4H-carborundum, C-site Zr, 4H polytype, quasi-cubic (k) C site, charge +1, 1 unpaired electron, Zr relaxed off the site by r²SCAN -> on-site force constant of Zr along the softest direction 17.6 eV/Å², on-site force constant of Zr along the intermediate principal axis 21.4 eV/Å², on-site force constant of Zr along the stiffest direction 38.8 eV/Å²
IGZO (R3m), Ga-site Zr, ordered model, charge +1 by GGA-PBEsol (remark: its small supercell probably lowers the symmetry) -> on-site force constant of Zr along the softest direction 22.4 eV/Å², on-site force constant of Zr along the intermediate principal axis 30.3 eV/Å², on-site force constant of Zr along the stiffest direction 30.3 eV/Å²